[WC] HfTiSi (P4/nmm, tetragonal), +2.4% uniaxial strain along [110]: electronic DOS in a window of about ±0.2 eV centered on the Fermi energy = 0.825 states/eV per atom
[HSE] Ge5Si3 (R3m, rhombohedral), +2.4% uniaxial strain along [11-20]: length of lattice vector a = 3.956 Å, c-axis lattice parameter = 38.56 Å, D_calc = 4.205 g/cm³, nearest-neighbor distance averaged over all atoms = 2.406 Å, shortest Si–neighbor distance in the first coordination shell = 2.401 Å, first-shell Si bond distance (max.) = 2.437 Å